Simulation summary

crystal  space group  system  theory  result
orthorhombic SrPdP  Amm2, No. 38  -  HSE06  E<sub>f</sub> -1.1 eV per atom
matlockite-type yttrium oxychloride  -  N replacing O (N<sub>O</sub>), 1 in 8  AM05  theoretical largest gap near E<sub>F</sub> 3.881 eV; theoretical HOMO-LUMO energy gap ΔE<sub>HL</sub> 0.041 eV
monoclinic Ge<sub>2</sub>SnClF<sub>7</sub>  Cm, No. 8  -  HSE06  theoretical bandgap 4.5 eV
triclinic barium cadmium pyrophosphate  P-1, No. 2  Cs replacing Ba (Cs<sub>Ba</sub>), 1 in 4  DD-RSH-CAM  theoretical largest gap near E<sub>F</sub> 4.841 eV; theoretical HOMO-LUMO energy gap ΔE<sub>HL</sub> 2.564 eV; net spin magnetization integrated over the cell 1 μ_B; maximum local spin moment 0.618 μ_B